According to B2GP-PLYP-D3(BJ)//ωB97X-D3(BJ), the gas-phase ion-pair formation e⁻ + HfH(NMe2)3 → HfH(NMe2)2⁺ + NMe2⁻ + e⁻ (remark: not checked against measurements) has a 0 K thermochemical limit for the reaction of 9.59 eV.
At the HSE level, interstitial oxygen in amorphous In2O3 (peroxide configuration when the defect charge is 0, one O coordinated to In at 2.13 and 2.21 Å, the other to In at 2.18 and 2.28 Å, Fermi energy at the conduction band edge, relative to ½O2) (remark: a learned potential made the glass; not checked against measurements, and a related check on crystals missed; a single hole may be bound too weakly; one site in one model) shows a defect formation energy, q = -1 of 0.82 eV.
According to RPBE//rev-vdW-DF2, the reaction CH2CCH* + O* → CHCCH* + OH* on Mo(110) has an E_TS − E_IS, with the reactants adsorbed separately as the initial state of 1.72 eV.
At the GGA-PBEsol level, Ga-doped wurtzite Al0.67Sc0.33N with Ga on 8.33% of cation sites ((0001) film, 0% biaxial strain, one Al28Sc16Ga4N48 SQS, single-domain) (remark: the same calculation in r2SCAN+rVV10 missed its lab check) shows a piezoelectric strain coefficient d33,f of a clamped thin film, normal to the film plane of 13.66 pm/V.
At the r²SCAN level, an O atom (bonded to 4 Zn; 3.30 Å from the defect) at an O vacancy (charge +2; the missing O was bonded to 1 Ga and 3 Zn; nearest metals Ga at 2.1 Å, Zn at 2.4 Å, Zn at 2.4 Å, Zn at 2.6 Å and Zn at 2.9 Å) in amorphous phase of In-Ga-Zn-O with 1:3:6 cation stoichiometry (remark: such values missed their lab check; a learned potential made the glass; includes a lasting rearrangement of the glass) shows a ¹⁷O C_Q of 1.15 MHz and a η_Q of 0.69.
At the transition-state theory on HSE06-D3(BJ)//r2SCAN+rVV10 level, the etch step (*O)3Si(CH3) + H2O(g) → (*O)2Si(CH3)(OH) + *OH (H2O breaking the Si-O back bond) on amorphous SiO2 with a surface Si-CH3 density of 4.1 nm⁻² (at the Si atom initially coordinated to three O at 1.62, 1.64 and 1.67 Å and one C at 1.85 Å, breaking the 1.62 Å bond, 1.45 nm² supercell) (remark: r2SCAN+rVV10 missed its lab check on barriers; may include the release of crowding strain; one patch of a glass that a learned potential made; one site of one small amorphous model) shows a decadic logarithm of the barrier-crossing frequency per vacant site in s⁻¹ from the gas at 1 Torr and 25 °C of -18.0, a decadic logarithm of the barrier-crossing frequency per vacant site in s⁻¹ from the gas at 1 Torr and 250 °C of -9.4, a decadic logarithm of the barrier-crossing frequency per vacant site in s⁻¹ from the gas at 1 Torr and 600 °C of -4.7, a log10 of the rate constant in s⁻¹ for reaction from the adsorbed state at 25 °C of -13.8, a log10 of the rate constant in s⁻¹ for reaction from the adsorbed state at 250 °C of -3.2 and a log10 of the rate constant in s⁻¹ for reaction from the adsorbed state at 600 °C of 2.4.
According to PBEsol on rescaled r2SCAN geometries, a free-standing 1.49 nm thick (001) film of TiSi2 (space group Fddd) (with a the shortest axis and c the longest, 7 atomic layers, 300 K, current along [100]) (remark: not checked against measurements) has a ballistic Landauer conductance per width of 8.83 G₀/nm, a ballistic conductance per unit cross-sectional area of 0.460 ×10¹⁵ S/m², a per-area ballistic conductance ratio (G/A)/(G/A)_bulk of 0.685 and a σ/σ_bulk (same constant τ) of 0.474.
According to r2SCAN ΔSCF on r2SCAN+rVV10 geometries, an F atom (bonded to Si, and to Ga of the surface) of intact adsorbed SiF4 on bare, unpassivated amorphous InGaZnO4 (adsorbed at a surface density of 0.86 × 10¹⁴ per cm²) (remark: its lab check passed, but had no case like this; one small patch, and a learned potential made the glass) has a BE(F 1s) relative to E_vac of the surface prior to adsorption (single-line experimental calibration) of 691.55 eV.
According to RPBE ΔSCF on r2SCAN+rVV10 geometries, a Hf atom (bonded to 4 Br, and to N of the surface) of intact adsorbed HfBr4 on bare TiN(100) surface (adsorbed at a surface density of 0.86 × 10¹⁴ per cm²) (remark: not checked against measurements; less sure for a transition metal in a compound) has a ΔE_B(Hf 4f7/2) relative to Hf bound to 4 Br in HfBr4(g), with the adsorbate-free work function φ added to the Fermi-referenced E_B of -5.10 eV.
According to r2SCAN+rVV10//rev-vdW-DF2, SiH4 adsorbed on Ni/Si-terminated NiSi(111) precovered with 0.6 iPr-dad per nm² (1.54 nm² cell, iPr-dad: 1,4-diisopropyl-1,4-diazabutadiene) (remark: the same calculation in rev-vdW-DF2 missed its lab check on clean surfaces; the clean surface's cell may differ in width) has a ΔE_ads relative to the clean surface (positive = weaker adsorption) of -0.01 eV.
At the r²SCAN level, wurtzite AlN with Be on 12.5% of the cation sites and Sn on 12.5% of the cation sites (stress-free, one quasi-random Al36Be6Sn6N48 cell) (remark: the same calculation in r2SCAN+rVV10 missed its lab check) shows a squared thickness-mode coupling factor k_t² of 6.4 %.
At the r2SCAN+rVV10 level, an antipolar Pbca ZrO2 (011) slab in vacuum (8 cation layers) (Miller indices referred to a 10.1 × 5.3 × 5.1 Å cell, 3 H2O adsorbed per 74 Å² surface cell on each side) (remark: not checked against measurements; sensitive to the arrangement of H) shows a mean bond length of oxygen with 3 cation neighbours on the face of lower vacuum level E_vac of 2.13 Å, a mean net Bader charge of O with 3 nearest-neighbor cations at the face with the lower E_vac of -1.32 e, an average bond length of OH bonded to 1 cation on the surface with the lower vacuum level of 1.99 Å, an average Bader charge of OH bonded to 1 cation on the surface with the lower vacuum level of -0.67 e, an average bond length of OH bonded to 2 cations on the surface with the lower vacuum level of 2.18 Å and a mean QTAIM charge of OH bonded to 2 cations at the surface with the lower vacuum energy level of -0.70 e.